r2SCAN predicts that an O atom (bonded to 3 Ga; 3.04 Å from the defect) at interstitial H (charge -1; as H on metal; nearest metals Zn at 1.6 Å, In at 2.1 Å, Ga at 2.3 Å, Ga at 2.9 Å and Ga at 3.0 Å) in InGaZnO4 quenched into the amorphous state at 270 K ps⁻¹ (remark: not checked against measurements; a learned potential made the glass; usually not the lowest form at this charge; without the cell's charged background, about 0.2 eV higher per unit of positive charge; with the core hole its sign may differ) has an initial-state O 1s binding-energy shift (relative to its element's mean in the defect-free film) of 0.21 eV and an initial-state O 1s binding-energy shift (relative to the same atom without the defect) of 0.11 eV.